1. clean (110)-oriented molybdenum surface, one impact of a neutral 25 eV Kr atom, at normal incidence, aiming point 0.1 Å from the highest Mo atom, line of incidence 0.10 Å from surface Mo and 1.47 Å from Mo at a depth of 2.1 Å, substrate at 0 K: r2SCAN molecular dynamics (remark: one trajectory, not a mean) max. Kr depth relative to the highest host atom (positive below, negative above) -1.44 Å, projectile–Mo d_min over the whole run 1.69 Å, maximum recoil energy Er,max of Mo slab atoms 17.68 eV